{"formula": "free-standing (001) slab of polar orthorhombic (Pca21) HfO2 with 12 cation layers", "case": "polar c axis, 26 Å² surface cell with 2 H2O adsorbed per face and 1 H⁺ moved from the P+ face to the P− face", "xc": "r2SCAN+rVV10", "remark": "not checked against measurements", "mean cation Bader charge in cation layer 7 (counted from the polarization's positive face) [e]": 2.66, "mean cation Bader charge in cation layer 8 (counted from the polarization's positive face) [e]": 2.66, "mean cation Bader charge in cation layer 9 (counted from the polarization's positive face) [e]": 2.66, "mean cation Bader charge in cation layer 10 (counted from the polarization's positive face) [e]": 2.66, "mean cation Bader charge in cation layer 11 (counted from the polarization's positive face) [e]": 2.66, "mean cation Bader charge in cation layer 12 (counted from the polarization's positive face) [e]": 2.67}
{"formula": "free-standing (011) slab of polar orthorhombic (Pca21) Hf0.5Zr0.5O2 with 8 cation layers", "case": "polar direction c, Hf/Zr/Hf/Zr plane sequence, each surface loses 3 O per 37 Å² cell and gains 2 F per O lost", "xc": "r2SCAN+rVV10", "remark": "not checked against measurements", "mean cation Bader charge in cation layer 7 (counted from the polarization's positive face) [e]": 2.71, "mean cation Bader charge in cation layer 8 (counted from the polarization's positive face) [e]": 2.76}
{"formula": "free-standing (011) slab of polar orthorhombic (Pca21) ZrO2 with 8 cation layers", "case": "[001] polar axis, 1×2 in-plane cell, 3 F⁻ per 76 Å² cell added to the positive side, each paired with one F replacing O on the negative side", "xc": "r2SCAN+rVV10", "remark": "not checked against measurements; it may have no barrier to the lower form; only metastable", "mean cation Bader charge in cation layer 7 (counted from the polarization's positive face) [e]": 2.68, "mean cation Bader charge in cation layer 8 (counted from the polarization's positive face) [e]": 2.65}
{"formula": "freestanding corundum-type Al2O3 (α phase, R-3c) nanosheet with (0001) faces and a thickness of 8 cation layers", "case": "indexed with a = 4.8 Å, b = 4.8 Å, c = 13.0 Å, 1 × (3 O → 2 N) per face per 20 Å² cell", "xc": "r2SCAN+rVV10", "remark": "not checked against measurements; it may have no barrier to the lower form; only metastable", "mean cation Bader charge in cation layer 7 (counted from the face with the higher vacuum level) [e]": 2.47, "mean cation Bader charge in cation layer 8 (counted from the face with the higher vacuum level) [e]": 2.44}